Simulation summary

Task: estimate the DFT-r2SCAN result for InNi4Ca2As3 in #115.
Answer: worst-axis ρ0λ 14.5 ×10⁻¹⁶ Ω m²

Q: What does r2SCAN+U give for Au2NiTlO6 in #15?
A: The atomic volume is 12 Å3/atom.

Q: What does r2SCAN+rVV10 give for CaYAgTe3 in Cmcm?
A: The average Bader charge of Ag is -0.05 e, the average Bader charge of Ca is 1.50 e, the average Bader charge of Y is 1.86 e and the average Bader charge of Te is -1.10 e.

Q: What does r2SCAN+rVV10 give for MgYKBr6 in #163?
A: The electron effective mass is 2.90 m_e.

Q: What does DFT-r2SCAN give for PdNaF4 in #14?
A: The total magnetic moment per atom is 0.0 μB/atom.

Q: What does DFT-HSE06 give for MnRb2O4 in #62?
A: The calculated VBM–CBM gap is 1.9 eV.

Q: What does DFT-r2SCAN give for Zn2K3F8 in #166?
A: The atomic volume is 16 Å3/atom.

Q: What does DFT-r2SCAN give for NbInO4 in #63?
A: The electron effective mass is 0.80 m_e.

Task: estimate the DFT-r2SCAN result for FeI3O9 in #173.
Answer: number of electrons in occupied 3d states per Fe atom 5.7, barycentre of the filled part of the Fe 3d band referenced to the valence band edge Ev -4.10 eV, number of electrons in occupied 5p states per I atom 2.2, barycentre of the filled part of the I 5p band referenced to the valence band edge Ev -5.32 eV, number of electrons in occupied 2p states per O atom 4.9 and barycentre of the filled part of the O 2p band referenced to the valence band edge Ev -2.70 eV

Task: estimate the DFT-r2SCAN result for Sn4Ag3PdLa2 in #115.
Answer: number of electrons in occupied 5d states per La atom 2.1, band center ε_5d − EF of occupied La states -2.03 eV, number of electrons in occupied 4f states per La atom 0.1, band center ε_4f − EF of occupied La states -1.45 eV, number of electrons in occupied 4d states per Pd atom 9.3 and band center ε_4d − EF of occupied Pd states -2.98 eV

Task: estimate the DFT-r2SCAN result for Rh5Th2Ge2 in #123.
Answer: interband part of Im ε(ω) at a photon energy of 3 eV 14 and interband part of Im ε(ω) at a photon energy of 5 eV 10

Q: What does DFT-r2SCAN give for Ba2Ni5Si4 in C2/m?
A: The interband part of Im ε(ω) at a photon energy of 3 eV is 8.1 and the interband part of Im ε(ω) at a photon energy of 5 eV is 6.8.